With HISS+SOC, we obtain for Ta4C3Si (Pmm2) a near-Fermi-level density of states (DOS, window half-width ≈ 0.2 eV) of 0.168 states/eV per atom.
Calculations on LaSi2Al2 (I4/mmm) with HSE (remark: doubtful: it includes the strain energy of another functional's geometry) yield a formation energy from the elements of -0.41 eV/atom.
Calculations on ZrNb5C6 (P4/mmm) with LDA yield a near-Fermi-level density of states (DOS, window half-width ≈ 0.4 eV) of 0.355 states/eV per atom.
With PBEsol+DMFT, we obtain for CoSr2I6 (C2/m) a long-time d-shell moment in the paramagnet (maximum over sites) of 2.965 μB and an instantaneous d-shell moment (maximum over sites) of 2.974 μB.